Computed values

1. a-SiO₂ (4.1 OH/nm²), (benzene)(1,3-cyclohexadiene)ruthenium adsorbed, lateral cell area: 1.45 nm²: HSE06-D3(BJ)//r²SCAN+rVV10 (remark: not checked against measurements; one patch of a glass that a learned potential made; the slab has a lower form) adsorption energy for molecular (undissociated) adsorption, negative if favourable -1.19 eV
2. W (110), bare, (cyclopentadienyl)trimethoxohafnium adsorbed on a full inhibitor layer of butanethiol (bound by BuSH → C4H9* + S* + ½ H2; 2.7 per nm²), less one molecule per cell,, lateral cell area: 1.48 nm²: optB88-vdW//r²SCAN+rVV10 (remark: not checked against measurements) adsorption energy for molecular (undissociated) adsorption, negative if favourable -1.16 eV